KAgC2 in P4/mmm, -2.25% biaxial strain in the (110) plane, other dimensions held / DFT (LDA) / softest optical mode frequency at q = 0 (negative if unstable): 63.11 cm⁻¹
tetragonal Na$_2$LiPO$_4$ in #121 / DFT-HSE06 / calculated lowest direct bandgap: 6.396 eV
monoclinic InSbSTe$_2$ in #12 / r2SCAN+D4 / electron band mass: 0.26 m₀
tetragonal Pd$_4$Mg$_3$Al in #139 / DFT-r2SCAN / density of states within about 0.2 eV of the Fermi energy: 0.390 states/eV per atom
monoclinic Ca$_2$HgO$_2$Cl$_2$ in #12 / DFT-PBEsol / directional harmonic mean hole mass ⟨1/m$_h$*⟩⁻¹: 2.136 m₀ / arithmetic mean of the Voigt and Reuss shear moduli: 19.54 GPa / Hill-averaged Young's modulus: 51.64 GPa / ν$_H$: 0.322 / aggregate compressional wave velocity V$_P$: 4.063 km s⁻¹
monoclinic Mg$_3$Be$_2$CdTe$_6$ in #8 / DFT-r2SCAN / mean separation ⟨d⟩ between beryllium and its 4 closest neighbors: 2.512 Å / mean separation ⟨d⟩ between magnesium and its 4 closest neighbors: 2.788 Å
cubic WCu$_3$ in #221 / N12 (remark: doubtful) / softest optical mode frequency at q = 0 (negative if unstable): 103.2 cm⁻¹
Ba4H4AtCl3 in I4mm / PET-MAD-S 1.6 (machine-learned potential) / ΔH$_f$: -1.7 eV per atom
tetragonal Ir$_2$MnGa in #123 / DFT-r2SCAN / density of states within about 0.2 eV of the Fermi energy: 0.520 states/eV per atom / ⟨v$_F$⟩: 3.835 10⁵ m/s / DOS spin polarization near E$_F$: 76.08 % / maximum site-projected spin moment: 3.907 μ_B
cubic TiMnRhSi in #216 / DFT (LDA) (remark: doubtful: the gap is so narrow that the bands may be inverted) / electron band mass: 0.52 m₀
rhombohedral CrGeSTe in #166 / DFT-r2SCAN (remark: doubtful: it relaxed to a cell whose proportions differ from the given one's by over 8%) / ΔH$_f$: -0.3 eV per atom
cubic AuAgZnIn in #216 / DFT-HSE06 / volume per atom: 18 A^3/atom